| formula | space group | method | result |
|---|---|---|---|
| YAg5Zn2 | Immm | r2SCAN | interband contribution to ε2 at 0.5 eV 74; interband contribution to ε2 at 0.75 eV 62; interband contribution to ε2 at 1 eV 44; interband contribution to ε2 at 1.25 eV 35; interband contribution to ε2 at 1.5 eV 19; interband contribution to ε2 at 2 eV 8.8 |
| K2ZrI2Cl4 | I4/mmm | r2SCAN+rVV10 | 3p orbital population per K atom (occupied states) 6.0; mean energy of the filled potassium 3p states measured from the valence band edge -12.56 eV; 4d orbital population per Zr atom (occupied states) 2.5; 5p orbital population per I atom (occupied states) 5.4; mean energy of the filled iodine 5p states measured from the valence band edge -0.90 eV; 3p orbital population per Cl atom (occupied states) 5.5 |